| formula | symmetry | system | functional | remark | result |
|---|---|---|---|---|---|
| rhombohedral AlF$_3$ | - | Cr at an interstitial site | r2SCAN with HSE06 band edges | a lower state may be missing; less sure for a partly filled d or f shell; an unsure finite-size correction; the host's gap may be too narrow | (+2/+1) level relative to the valence band maximum 5.66 eV; (+2/+1) level's depth below the conduction band minimum 4.86 eV |
| anatase TiO2 | I41/amd | interstitial Cr | r2SCAN with HSE06 band edges | a lower state may be missing; less sure for a partly filled d or f shell; an unsure finite-size correction; the host's gap is unsure | (+6/+5) level relative to the valence band maximum 0.55 eV; (+6/+5) level's depth below the conduction band minimum 3.08 eV; (+5/+4) level relative to the valence band maximum 1.19 eV; (+5/+4) level's depth below the conduction band minimum 2.45 eV |